ZrMoBe4 in #216 was studied in r2SCAN meta-GGA, where its shear modulus G equals 99 GPa and its elastic modulus (E) equals 244 GPa. VFeP in #62 was studied in r2SCAN meta-GGA, where its shear modulus G equals 138.3 GPa and its elastic modulus (E) equals 345 GPa. Within r2SCAN meta-GGA, CrNiSi in #62 is found to have a shear modulus G of 84 GPa and an elastic modulus (E) of 213 GPa. Within r2SCAN+rVV10, Sm3Mg2N5S2 in #129 is found to have a shear modulus G of 34 GPa and an elastic modulus (E) of 82 GPa. Within r2SCAN meta-GGA, LaPdAuInSb in #129 is found to have a shear modulus G of 28 GPa and an elastic modulus (E) of 77 GPa. PrIrPtB in #153 was studied in DFT (PBE), where its shear modulus G equals 42 GPa and its elastic modulus (E) equals 116 GPa. YNiB4 in #65 was studied in r2SCAN meta-GGA, where its shear modulus G equals 152 GPa and its elastic modulus (E) equals 365 GPa. C15 HfNi2 in #227 was studied in r2SCAN meta-GGA, where its shear modulus G equals 95 GPa and its elastic modulus (E) equals 245 GPa. Within r2SCAN meta-GGA, K2Mg(CO3)2 in R-3m is found to have a shear modulus G of 28 GPa and an elastic modulus (E) of 73 GPa. SrBiVO5 in #2 was studied in r2SCAN meta-GGA, where its shear modulus G equals 26.7 GPa and its elastic modulus (E) equals 66 GPa. TaW6Os2Ga in R3m was studied in r2SCAN meta-GGA, where its shear modulus G equals 150 GPa and its elastic modulus (E) equals 386 GPa. TiAl3-type Pd3Tl in #139 was studied in r2SCAN meta-GGA, where its shear modulus G equals 42 GPa and its elastic modulus (E) equals 114 GPa.